DFT results

Al8AgCuRh2 (space group No. 2), neutral point defect O_i, 24 atoms/cell; HSE06; density of states within about 0.4 eV of the Fermi energy: 0.208 states/eV per atom